We ran PBE+D3(BJ) on InGaO3 (space group R-3) (+2% biaxial strain in the (0001) plane) and found that its energy difference ΔE with respect to the unstrained lattice is 9.983 meV/atom and its average in-plane normal stress (+ tensile, − compressive) is 6.790 GPa. We ran PBE on Ga4 P3 Sb1 (space group Amm2) (under uniaxial strain of +1.5% in the [100] direction, other dimensions fixed) and found that its energy difference ΔE with respect to the unstrained lattice is 1.838 meV/atom and its tension-positive uniaxial stress is 1.831 GPa. We ran PET-OMat-S (machine-learned potential) on Co1 Ni1 Pt2 Si4 (space group Pm) (under biaxial strain of +4.5% in the (001) plane, other dimensions fixed) and found that its energy difference ΔE with respect to the unstrained lattice is 63.43 meV/atom and its average in-plane normal stress (+ tensile, − compressive) is 14.78 GPa. We ran Tersoff (force field) on wurtzite BeO (space group P6<sub>3</sub>mc) (under uniaxial strain of +3% in the [11-20] direction, other dimensions fixed) and found that its energy difference ΔE with respect to the unstrained lattice is 9.375 meV/atom and its tension-positive uniaxial stress is 13.29 GPa. When As1 P1 Sn1 Zn1 (space group Pmm2) (-0.5% axial strain in the [010] direction) is calculated with revPBE+D3(BJ), the energy difference ΔE with respect to the unstrained lattice is 0.188 meV/atom and the tension-positive uniaxial stress is -0.499 GPa. We ran PET-OMat-S (machine-learned potential) on Ba1 Nb1 O6 Sr1 Zr1 (space group F-43m) (under biaxial strain of +1.6% in the (110) plane, other dimensions fixed) and found that its energy difference ΔE with respect to the unstrained lattice is 7.934 meV/atom and its average in-plane normal stress (+ tensile, − compressive) is 5.291 GPa. When N2 O1 Si2 (space group Cmc2<sub>1</sub>) (-1% axial strain in the [001] direction) is calculated with PBEsol+D3(BJ), the energy difference ΔE with respect to the unstrained lattice is 1.107 meV/atom and the tension-positive uniaxial stress is -3.078 GPa. When Al3 In1 La2 (space group Pmm2) (biaxial ε<sub>∥</sub> = +2%, (001) plane) is calculated with PET-OMAD-S (machine-learned potential), the energy difference ΔE with respect to the unstrained lattice is 5.434 meV/atom and the average in-plane normal stress (+ tensile, − compressive) is 1.737 GPa. When Ge3 N8 Sn3 (space group Pm) (biaxial ε<sub>∥</sub> = +1.5%, (100) plane) is calculated with SevenNet-l3i5+D3(BJ) (machine-learned potential), the energy difference ΔE with respect to the unstrained lattice is 2.783 meV/atom and the average in-plane normal stress (+ tensile, − compressive) is 2.098 GPa. When Co1 Fe1 K2 Se4 (space group C2) (biaxial ε<sub>∥</sub> = +1.2%, (001) plane) is calculated with MACE-MPA-0 (machine-learned potential), the energy difference ΔE with respect to the unstrained lattice is 0.773 meV/atom and the average in-plane normal stress (+ tensile, − compressive) is 0.385 GPa. We ran r2SCAN on B1 C2 N1 (space group P222<sub>1</sub>) (biaxial ε<sub>∥</sub> = -1.6%, (010) plane) (remark: doubtful: it includes the strain energy of another functional's geometry) and found that its energy difference ΔE with respect to the unstrained lattice is 11.93 meV/atom. We ran PET-OMat-S (machine-learned potential) on A15 V3Si (space group Pm-3n) (+3% biaxial strain in the (001) plane, other dimensions held) and found that its energy difference ΔE with respect to the unstrained lattice is 26.02 meV/atom and its average in-plane normal stress (+ tensile, − compressive) is 10.09 GPa. We ran PBE+D3 on Li2 N2 O3 S3 (space group C2) (+1% axial strain in the [100] direction) and found that its energy difference ΔE with respect to the unstrained lattice is 0.231 meV/atom and its tension-positive uniaxial stress is 0.501 GPa. We ran PBEsol on Ge1 Ru2 Si1 (space group P2<sub>1</sub>) (biaxial ε<sub>∥</sub> = +0.5%, (001) plane) and found that its energy difference ΔE with respect to the unstrained lattice is 0.573 meV/atom and its average in-plane normal stress (+ tensile, − compressive) is 1.353 GPa. When S2 Se2 Ti1 Zr1 (space group P3m1) (biaxial ε<sub>∥</sub> = -3%, (0001) plane) is calculated with SevenNet-0+D3(BJ) (machine-learned potential), the energy difference ΔE with respect to the unstrained lattice is 15.60 meV/atom and the average in-plane normal stress (+ tensile, − compressive) is -3.997 GPa. When a two-dimensional structure of S2 W1 (both in-plane lattice constants changed by +2.4%) is calculated with PBEsol, the energy difference ΔE with respect to the unstrained lattice is 17.28 meV/atom and the mean normal membrane stress (tension positive) is 4.081 N/m. We ran PBE on monoclinic LiYO2 (space group P21/c) (-2.4% biaxial strain in the (001) plane) and found that its energy difference ΔE with respect to the unstrained lattice is 7.901 meV/atom and its average in-plane normal stress (+ tensile, − compressive) is -3.752 GPa. When cubic CsCdCl<sub>3</sub> (biaxial ε<sub>∥</sub> = +3%, (001) plane) is calculated with PBE+D3, the energy difference ΔE with respect to the unstrained lattice is 10.61 meV/atom and the average in-plane normal stress (+ tensile, − compressive) is 1.794 GPa. When Co5 Ge6 Ru1 Zr1 (space group Cmm2) (under biaxial strain of +3% in the (010) plane, other dimensions fixed) is calculated with MACE-MPA-0 (machine-learned potential), the energy difference ΔE with respect to the unstrained lattice is 29.59 meV/atom and the average in-plane normal stress (+ tensile, − compressive) is 10.36 GPa. When Mo4 S5 Se3 (space group Pm) (biaxial ε<sub>∥</sub> = -2.4%, (001) plane) is calculated with PBE+D3(BJ), the energy difference ΔE with respect to the unstrained lattice is 18.16 meV/atom and the average in-plane normal stress (+ tensile, − compressive) is -6.706 GPa. We ran PBE on Al1 B3 P4 (space group P-43m) (+0.5% axial strain in the [111] direction) and found that its energy difference ΔE with respect to the unstrained lattice is 0.296 meV/atom and its tension-positive uniaxial stress is 1.357 GPa. We ran PBEsol on B2 Ba1 O6 Zr1 (space group R-3) (under biaxial strain of +2% in the (0001) plane, other dimensions fixed) and found that its energy difference ΔE with respect to the unstrained lattice is 9.099 meV/atom and its average in-plane normal stress (+ tensile, − compressive) is 5.746 GPa. When WMoO6 (space group Amm2) (-1% biaxial strain in the (001) plane) is calculated with r2SCAN, the energy difference ΔE with respect to the unstrained lattice is 2.513 meV/atom and the average in-plane normal stress (+ tensile, − compressive) is -2.867 GPa. When O2 Ti1 (space group P3<sub>1</sub>21) (under biaxial strain of +3.6% in the (0001) plane, other dimensions fixed) is calculated with PBEsol, the energy difference ΔE with respect to the unstrained lattice is 24.32 meV/atom and the average in-plane normal stress (+ tensile, − compressive) is 5.579 GPa. When Ir1 Pt1 Si4 Ti2 (space group Pm) (under uniaxial strain of +1% in the [010] direction, other dimensions fixed) is calculated with PET-MAD-S 1.6 (machine-learned potential), the energy difference ΔE with respect to the unstrained lattice is 0.988 meV/atom and the tension-positive uniaxial stress is 2.033 GPa. When Pb8 S2 Se3 Te3 (space group Pmm2) (under uniaxial strain of +2% in the [001] direction, other dimensions fixed) is calculated with GFN1-xTB (tight binding), the energy difference ΔE with respect to the unstrained lattice is 2.118 meV/atom and the tension-positive uniaxial stress is 1.000 GPa. When Cd4 Hg1 Se5 (space group I-4m2) (biaxial ε<sub>∥</sub> = +2%, (100) plane) is calculated with PBEsol, the energy difference ΔE with respect to the unstrained lattice is 5.058 meV/atom and the average in-plane normal stress (+ tensile, − compressive) is 1.521 GPa. When C1 N2 O2 Pr2 (space group P-3m1) (-0.75% axial strain in the [11-20] direction) is calculated with SevenNet-0 (machine-learned potential), the energy difference ΔE with respect to the unstrained lattice is 0.289 meV/atom and the tension-positive uniaxial stress is -0.758 GPa. When WO3 (space group P4/nmm) (+1.6% biaxial strain in the (001) plane) is calculated with r2SCAN, the energy difference ΔE with respect to the unstrained lattice is 10.38 meV/atom and the average in-plane normal stress (+ tensile, − compressive) is 7.717 GPa. When AlHf2VO8 (space group I-4) (+1.2% biaxial strain in the (001) plane) is calculated with PET-OMat-S (machine-learned potential), the energy difference ΔE with respect to the unstrained lattice is 4.112 meV/atom and the average in-plane normal stress (+ tensile, − compressive) is 5.134 GPa. When CdZnTeSe (space group R3m) (+1.2% shear strain between [1-100] and [0001]) is calculated with PBE+D3(BJ) (remark: doubtful: it includes the strain energy of another functional's geometry), the energy difference ΔE with respect to the unstrained lattice is 0.184 meV/atom. We ran CHGNet 0.3.0 (machine-learned potential) on monoclinic Cu2GeS3 (space group Cc) (+2% biaxial strain in the (001) plane) and found that its energy difference ΔE with respect to the unstrained lattice is 2.342 meV/atom and its average in-plane normal stress (+ tensile, − compressive) is 1.124 GPa.